Calculated properties

Compound; Symmetry; Case; Method; Result
UNi4Al intermetallic; F-43m, no. 216; +3% biaxial strain in (001), no Poisson relaxation; BEEF-vdW; "electronic density of states near the Fermi level (within about 0.2 eV) 1.882 states/eV per atom; strain energy 24.25 meV atom⁻¹; mean in-plane stress (negative in compression) 8.803 GPa"
Hf4ZrSe8Te2; P3m1, no. 156; 8 GPa; r2SCAN+rVV10; volume per atom 22.6 Å^3/atom